Calculated properties

According to HSE06 with spin–orbit coupling, holes in C12H21N2NaS (P-1) (remark: The holes are so heavy that they may hop rather than move in bands, which the calculation assumes) has a Seebeck coefficient at 900 K and a carrier concentration of 1e+18 cm⁻³ of 730 uV/K, a Seebeck coefficient at 900 K and a carrier concentration of 1e+19 cm⁻³ of 532 uV/K, a Seebeck coefficient at 900 K and a carrier concentration of 1e+20 cm⁻³ of 333 uV/K and a Seebeck coefficient at 900 K and a carrier concentration of 1e+21 cm⁻³ of 132 uV/K. At the HSE06 with spin–orbit coupling level, holes in In6Se7 (P21/m) shows a (PF/τ)_max (300 K) of 2.5 ×10¹⁰ W/(m K² s), a (PF/τ)_max (600 K) of 6.7 ×10¹⁰ W/(m K² s) and a (PF/τ)_max (900 K) of 9.9 ×10¹⁰ W/(m K² s).